Simulation summary

With N12, we obtain for Ti<sub>Al</sub> in delafossite cuprous aluminate (space group #166) (1 in 16) a net spin moment of the cell of 0.999 μB and a largest spin moment on one atom of 0.787 μB. With DFT-PBEsol, we obtain for Ni substituting for Li in ferroelectric LiTaO3 (space group R3c) (1 in 8) a net spin moment of the cell of 1 μB and a largest spin moment on one atom of 1.010 μB.